First-principles data

monoclinic HfO2 (P21/c, monoclinic), fluorine-for-oxygen substitution neighboring a lanthanum-for-hafnium substitution, charge +1, spin 1/2, on the O site with 3 Hf at a mean 2.08 Å, about C1 symmetry, nucleus: Hf with 7 O at 2.01 to 2.32 Å, 2.11 Å from the atom with the most spin | HSE06 (remark: the isotropic part lacks core polarization) | smallest-magnitude principal value of the ¹⁷⁷Hf hyperfine tensor: -22.1 MHz | ¹⁷⁷Hf principal hyperfine coupling constant (middle by magnitude): -24.5 MHz | ¹⁷⁷Hf HFC principal value Aii (greatest in magnitude): -26.8 MHz